First-principles data

Calculations on Y on Hf's site near the interface of monoclinic HfO2(001) on amorphous SiO2 (0.9 Å into the monoclinic HfO2 from interface 2, at a site bonded to 7 O) with hybrid DFT (HSE06) (remark: one site in one model; this method missed its lab check) yield a transition level above valence band of monoclinic HfO2 (+1/-1) of 1.50 eV, a transition level below conduction band of monoclinic HfO2 (+1/-1) of 4.18 eV, a transition level above valence band of amorphous SiO2 (+1/-1) of 2.11 eV and a transition level below conduction band of amorphous SiO2 (+1/-1) of 5.36 eV.